Simulation summary

1. orthorhombic ordered Mg$_{0.5}$Zn$_{0.5}$Te (space group Pna2$_1$, no. 33), (0 1 0)-oriented surface, 8.9 Å thick layer: PBEsol+D3(BJ) surface energy 0.55 J/m²
2. WRu$_5$, slab model of the (10$\bar{1}$0) surface, approximately 8 Å in thickness, {11-20}-oriented in the parent hexagonal frame, cobalt in place of the outermost ruthenium: PBEsol density of states within about 0.2 eV of the Fermi level 1.256 states/eV per atom, spin polarisation near the Fermi level -22.58 %, largest spin moment on one atom 1.666 μB